When ThSe2Br2 in C2/m is calculated with r2SCAN+rVV10, the effective hole mass for density of states calculations is 6.9 m₀, the effective density of states in the valence band at 300 K is 4.5e+20 cm^-3 and the ΔE(VB1–VB2) is 0.39 eV.

We ran r2SCAN+rVV10 on Na2H2P2O6·6H2O in C2/c, #15 and found that its effective hole mass for density of states calculations is 12 m₀, its effective density of states in the valence band at 300 K is 1.1e+21 cm^-3 and its ΔE(VB1–VB2) is 0.10 eV.

We ran r2SCAN+U+rVV10 on MgVCl4 in P2/m and found that its effective hole mass for density of states calculations is 24 m₀, its effective density of states in the valence band at 300 K is 2.9e+21 cm^-3 and its splitting between the top valence band and the next same-spin band is 0.00 eV.

We ran r2SCAN+rVV10 on C5H3CoN8NaO2 in C2/c, #15 and found that its effective hole mass for density of states calculations is 8.1 m₀, its effective density of states in the valence band at 300 K is 5.8e+20 cm^-3 and its splitting between the top valence band and the next same-spin band is 0.17 eV.